compound  space group  case  method  remark  result
stibnite Sb<sub>2</sub>S<sub>3</sub>  Pnma  Zr<sub>Sb</sub>, at the 4c position, 5 × S at ⟨d⟩ = 2.70 Å  r2SCAN+rVV10  -  net atomic charge of Zr from Bader analysis, defect charge state +1 2.18 e; net atomic charge of Zr from Bader analysis, defect charge state -1 2.15 e
β-ZrF<sub>4</sub>(100) with one added ZrF<sub>4</sub> unit  -  added Zr atom (originally bonded to 6 F) carrying 3 NH2 (the surface has 3 F fewer), cell area 1.54 nm²  r2SCAN+rVV10  a state may be metastable  Zr Bader charge 2.70 e; total net charge on the ligands (Bader) -1.62 e; outward displacement of the Zr atom 0.20 angstrom; shortest Zr–surface bond length 2.13 angstrom; number of bonds still linking the Zr atom to the surface 2
β-ZrF4(100) with one added ZrF4 unit  -  added Zr atom (originally bonded to 6 F) carrying 2 CO, 1.54 nm² cell  r2SCAN+rVV10  -  Zr Bader charge 2.82 e; total net charge on the ligands (Bader) 0.13 e; outward displacement of the Zr atom -0.05 angstrom; shortest Zr–surface bond length 1.97 angstrom; number of bonds still linking the Zr atom to the surface 4